Calculated properties

At the LDA level, the (0001) surface of Ag4CuS2 (space group R-3m) (21.3 Å film) (remark: doubtful: it includes the strain energy of another functional's geometry) shows a surface energy γ of 0.30 J m-2.
According to PBEsol, In$_2$GeTe (space group I-42d) has a mean atomic volume of 32.3 Å3/atom.
At the r²SCAN+D3(BJ)-ATM level, Sc$_5$As$_4$Se (space group I4/m) shows a mean atomic volume of 20.2 Å3/atom.
At the HSE06 level, Sr$_2$MnS$_2$F$_2$ (space group P-4m2) shows a computed maximum bandgap in the neighbourhood of the Fermi energy of 3.833 eV, a computed gap between the highest occupied and lowest unoccupied levels of 3.833 eV and a maximum site-projected spin moment of 4.387 Bohr magnetons.
At the TASK level, the (11-20) face of Ga$_3$AlPAs$_3$ (space group P3m1) (9.9 Å thick film) shows an electron affinity of 3.38 eV.
According to r²SCAN, niobium-site zirconium in A15 niobium-tin (space group Pm-3n) (on 1 of 24 sublattice sites) has an a-axis lattice constant of 5.318 Å, an average distance from the impurity site to the 14 nearest atoms of 3.124 Å and a per-atom volume change ΔV/V$_0$ of 0.781 %.
At the vdW-DF-C09 level, the (101) surface of Zr4CoGa (space group P4/mcc) (6.2 Å film) shows a DOS near E$_F$ (about ±0.2 eV) of 1.218 states/eV per atom.
According to r²SCAN+SOC, a neutral aluminum antisite on the copper site in Rh$_3$CuAl$_4$ (space group Pmmm) (32 atoms/cell) has a DOS near E$_F$ (about ±0.4 eV) of 0.299 states/eV per atom.